Computed values

RPBE gives cubic CGaSc3 [Pm-3m] (at the lattice parameters of Sc3SnC) (remark: doubtful) an electronic density of states near the Fermi level (within about 0.2 eV) of 0.166 states/eV per atom.

WC predicts that orthorhombic Ge2NiPt [Pmn21] (biaxial ε∥ = -0.5%, (001) plane) has an electronic density of states near the Fermi level (within about 0.2 eV) of 0.336 states/eV per atom, a strain energy Es of 0.623 meV atom⁻¹ and an average of the two in-plane principal stresses (tension taken as positive) of -1.162 GPa.